First-principles data

Q: What does DFT (r2SCAN) give for the C54 titanium disilicide(001) surface (space group Fddd, No. 70) (film 6.4 angstroms in thickness) (remark: doubtful: it includes the strain energy of another functional's geometry)?
A: The surface energy is 2.02 J/m².

Q: What does DFT (PBE) give for the hexagonal close-packed lutetium(0001) surface (film 10.9 angstroms in thickness)?
A: The surface energy is 1.16 J/m².